First-principles data

Task: estimate the AM05 result for CdCaOSe in P6_3mc, no. 186.
Answer: calculated E_g 1.18 eV

Q: What does r²SCAN give for GaPtNiCa2 in Imm2, no. 44 (P = 3 GPa) (remark: without LO-TO splitting)?
A: The highest optical phonon frequency at Γ is 244 cm⁻¹.

Task: estimate the GGA-PBEsol result for ordered AlP0.2As0.8 in I-4m2, no. 119 (remark: doubtful).
Answer: electron band mass 0.32 m0

Q: What does PBEsol+DMFT give for ordered Hf0.25Zr0.5Ti0.25O2 in I-42m, no. 121 ((001) biaxial strain, ε = +1%)?
A: The largest paramagnetic-state d-shell local moment at long times is 0.000 μB and the maximum short-time (τ = 0) d-shell moment is 1.184 μB.

Task: estimate the r²SCANh result for Cd2OS in P3m1, no. 156 (P = 2 GPa).
Answer: calculated E_g 0.48 eV

Task: estimate the GGA-PBEsol result for Zn2GeTe4 in I-42m (-0.75% uniaxial strain along [100]).
Answer: calculated E_g 0.31 eV

Task: estimate the HSE result for Cr2SrC2 in I4/mmm, no. 139 ((001) biaxial strain, ε = -1%).
Answer: calculated E_g 0.00 eV

Q: What does mBEEF give for Ca4H5F3 in P-43m, no. 215?
A: The hole eff. mass (directional harmonic avg.) is 1.777 m0 and the alloy formation enthalpy from the Fm-3m parent compounds CaF2 and CaH2 is 5.063 meV/atom.